Simulation summary

SiO2/GaN(1-100), N atom (bonded to 1 Si at 1.76 Å and 3 Ga at 1.93 to 2.00 Å; 2.0 Å from the defect's centre; 0.9 Å into the GaN from the interface) at a Ga dangling bond (backed by three N) (charge 0; spin moment 1 μB; 0.7 Å into the GaN from the interface) in a stack
functional: r2SCAN ΔSCF on HSE06 geometries
remark: atoms' shifts narrowly missed their lab check; one small model of the interface; the mean of any spin-split line
core-level N 1s binding-energy shift (relative to the same atom without the defect): -0.05 eV

h-boron nitride, pair made of B-site Mg and a missing B atom, at the measured lattice, charge -2, atom: N with 1 B at 1.46 Å, 1 N at 1.52 Å and 1 Mg at 1.95 Å, 1.0 Å from the defect
functional: PBEsol ΔSCF on r2SCAN geometries
remark: such values missed their lab check
core-level N 1s binding-energy shift (relative to the perfect crystal): -1.95 eV

pristine TiN (100) facet, N atom (bonded to 2 C and Hf, and to Ti of the surface; N-C 1.47 Å, N-Hf 2.16 Å, N-surface Ti 2.29 Å) of intact adsorbed HfCp(NMe2)3, areal coverage of 0.86 per square nanometer
functional: r2SCAN ΔSCF on r2SCAN+rVV10 geometries
remark: not checked against measurements; the hole is probably overscreened in this small cell
core-level N 1s binding-energy shift (relative to N bonded to 2 C and Hf in gaseous HfCp(NMe2)3, a mean over 3 such atoms, after adding the adsorbate-free surface's work function): -0.62 eV
final-state (screening) part of the N 1s shift (relative to N bonded to 2 C and Hf in gaseous HfCp(NMe2)3, a mean over 3 such atoms, after adding the adsorbate-free surface's work function): -1.95 eV

pristine monoclinic HfO2(-111), N atom (bonded to 2 C and Zr, and to Hf of the surface; N-C 1.46 to 1.47 Å, N-Zr 2.30 Å, N-surface Hf 2.30 Å) of intact adsorbed ZrCp(NMe2)3, areal coverage of 0.76 per square nanometer
functional: HSE06 ΔSCF on r2SCAN+rVV10 geometries
remark: not checked against measurements
core-level N 1s binding-energy shift (relative to N bonded to 2 C and Zr in gaseous ZrCp(NMe2)3, a mean over 3 such atoms): 0.16 eV

α-Al2O3(0001) after hydroxylation, with 5.1 OH/nm² in terminal and 5.1 OH/nm² in bridging positions, N atom (in C2H8N, which has no bond to the surface; bonded to 2 H and 2 C; donating 2 H bonds to O) of reacted HNMe2 (turned into C2H8N (with H from the slab, with no bond to the surface)), areal coverage of 0.73 per square nanometer
functional: r2SCAN ΔSCF on r2SCAN+rVV10 geometries
remark: not checked against measurements; other products may be lower
core-level N 1s binding-energy shift (relative to N bonded to H and 2 C in gaseous HNMe2): 2.63 eV
initial-state part of the N 1s shift (relative to N bonded to H and 2 C in gaseous HNMe2): 3.68 eV
final-state (screening) part of the N 1s shift (relative to N bonded to H and 2 C in gaseous HNMe2): -1.05 eV

hydroxylated (001) surface of anatase TiO2 with 4.7 terminal OH groups per nm², N atom (in C11H24N3Zr; bonded to H, 2 C and Zr) of reacted ZrCp(NMe2)3 (turned into C11H24N3Zr (with H from the slab, on O)), areal coverage of 0.78 per square nanometer
functional: r2SCAN ΔSCF on r2SCAN+rVV10 geometries
remark: not checked against measurements; the real surface's full reconstruction is left out; other products may be lower
core-level N 1s binding-energy shift (relative to N bonded to 2 C and Zr in gaseous ZrCp(NMe2)3, a mean over 3 such atoms): 2.30 eV
initial-state part of the N 1s shift (relative to N bonded to 2 C and Zr in gaseous ZrCp(NMe2)3, a mean over 3 such atoms): 2.63 eV
final-state (screening) part of the N 1s shift (relative to N bonded to 2 C and Zr in gaseous ZrCp(NMe2)3, a mean over 3 such atoms): -0.33 eV

amorphous InGaZnO4 with 6.9 OH groups/nm², N atom (in C6H16N2Zr; bonded to 2 C and Zr; one of 2 alike) of the adsorbed product of the step O-H* + O-Zr(NEtMe)3* → (O)2Zr(NEtMe)2* + HNEtMe (earlier: Zr(NEtMe)4 binds at O-H and loses NEtMe as HNEtMe), areal coverage of 0.86 per square nanometer
functional: HSE06 ΔSCF on r2SCAN+rVV10 geometries
remark: not checked against measurements; one small patch, and a learned potential made the glass; the surface is metastable, as it has a lower form; the product may have lower forms
core-level N 1s binding-energy shift (relative to N bonded to 2 C and Zr in gaseous Zr(NEtMe)4): -0.39 eV